DFT results

- La₄Bi₂Te (I4̄2d, no. 122): r2SCAN+rVV10 compression modulus 57 GPa
- SiAs₄Se₈ (F4̄3m, no. 216): ensemble Monte Carlo (on r2SCAN's valleys corrected by HSE06) (remark: with imaginary phonons left out) electron drift velocity under an applied field of 100 kV/cm 0.73 10⁷ cm/s
- CaDy₄Zn₅ (P4/mmm, no. 123): isotropic Eliashberg theory in PBEsol superconducting T_c within the isotropic approximation to Eliashberg theory 2.7 K
- Y₃Cu₂In₃ (P6̄2m, no. 189): r2SCAN+rVV10 calculated band-gap energy 0.0 eV
- Mg₂ZnN₂ (I4/mmm, no. 139), temperature: 300, grain: 20: GGA-PBEsol maximum directional κ_lat at T = 300 K from the phonon BTE with PBEsol force constants 19.42 W/mK, average κ_L at 300 K without isotope scattering (PBEsol, phonon BTE) 17.78 W/mK, four-phonon scattering fraction for heat-carrying phonons at 300 K (BTE, PBEsol) 7.2 %, thermal-conductivity-weighted median phonon mean free path Λ_50 at 300 K (Boltzmann transport, PBEsol) 32.4 nm, a-axis lattice thermal conductivity at 300 K (BTE, PBEsol) 15.36 W/mK, b-axis lattice thermal conductivity κ_lat at 300 K (PBEsol, phonon BTE) 15.36 W/mK
- Bi2O2S (Pnnm): HSE calculated smallest valence-to-conduction band separation at the same k-point 2.04 eV
- Mn₂InW₃Se₈ (Cm, no. 8): derived from Berry phases for the Born charges (r2SCAN+U) average In BEC 3.41 e
- NaCuO (I4/mmm, no. 139): r2SCAN+U compression modulus 53 GPa
- Sr₂Ca(BO₃)₂ (C2/m, no. 12): AMSET (on r2SCAN's bands) μ_e in the photodiode 17.5 cm² V⁻¹ s⁻¹, photodiode hole mobility μ_h 3.4 cm² V⁻¹ s⁻¹
- CdInSbTe (Pmn2₁, no. 31): r2SCAN+rVV10 modulus of elasticity in shear 17 GPa, Young's modulus E 46 GPa
- Ta₂O₅ (Pmmn, no. 59): HSE net magnetization 0.0 μ_B/atom
- CuPdF₄ (P2₁/c, no. 14), (001) facet: r²SCAN E_vac − E_VBM 6.9 eV